Ti(C6H6)2 adsorbed on N/Ti-terminated TiN(100); rev-vdW-DF2; ΔE_ZPE upon adsorption 0 eV; adsorbate net charge from Bader charge analysis -0.25 e; Δφ on adsorption at 1.34 nm² per adsorbate -0.23 eV; upper end of the adsorbate's harmonic vibrational spectrum 3115 cm^-1
dissociation of adsorbed SiF4 into SiF3* and F* on Si-terminated CoSi2(111); RPBE//rev-vdW-DF2; forward barrier E_a,fwd, referenced to the adsorbed reactant 1.34 eV; transition-state level on the energy profile, with the gas-phase reactant as zero 1.42 eV
amorphous 2:2:1 indium-gallium-zinc oxide, O atom (bonded to 2 In and 1 Ga; 3.39 Å from the defect) at interstitial H (charge -1; as a hydroxyl; nearest metals Ga at 2.7 Å, Zn at 2.7 Å, In at 2.9 Å, In at 2.9 Å and In at 3.1 Å); HSE06 on r2SCAN geometries (remark: such values missed their lab check; a learned potential made the glass; metals trap two of the electrons, and in HSE06 such forms are almost never as stable as charge +1); oxygen-17 quadrupolar coupling C_Q 6.20 MHz
the gas-phase dissociative electron attachment e⁻ + TaF3Cl → TaF3⁻ + Cl; PBE0-D3(BJ)//ωB97X-D3(BJ) (remark: not checked against measurements); thermodynamic threshold energy at 0 K 3.50 eV